{"compound": "strontium vanadium oxide (Sr₄V₃O₁₀)", "space_group": "C2/m", "method": "PBE+U", "net magnetic moment [μB per atom]": 0.2}
{"compound": "HfZrNb2O8", "space_group": "Amm2", "method": "DFT (PBEsol)", "formation energy [eV per atom]": -3.0}
{"compound": "Co₂Ti₂Ba₂As₄O", "space_group": "I4/mmm", "system": "+2.4% (001) biaxial strain", "method": "CHGNet 0.3.0 (machine-learned potential)", "energy relative to the unstrained cell [meV/atom]": 4.963, "mean in-plane stress, positive in tension [GPa]": 1.619}
{"compound": "CrTmTeO₆", "space_group": "P3̄1c", "method": "PBE+U", "formation energy [eV per atom]": -2.6}